| Formula | Method | Remark | Thermochemical onset at 0 K [eV] |
|---|---|---|---|
| the gas-phase dissociative ionization e⁻ + WFCl3 → WCl3⁺ + F + 2 e⁻ | ωB97M-V//ωB97X-D3(BJ) | not checked against measurements; a ground state's spin is unsure | 13.39 |
| the gas-phase dissociative ionization e⁻ + HfCl2(OH)2 → HfCl(OH)2 + Cl⁺ + 2 e⁻ | ωB97M-V//ωB97X-D3(BJ) | not checked against measurements | 18.33 |